{"compound": "wurtzite GaN", "system": "Ga-site Cu (CuGa), charge 0, spin 1, about Cs symmetry, nucleus: Ga with 4 N at 1.94 to 1.96 Å, 3.18 Å from the atom with the most spin", "method": "DD-PBE0 on HSE06 geometries", "remark": "the isotropic part lacks core polarization", "⁶⁹Ga isotropic hyperfine coupling [MHz]": -18.2, "axial hyperfine coupling constant b of ⁶⁹Ga (with A∥ = a + 2b) [MHz]": 1.59}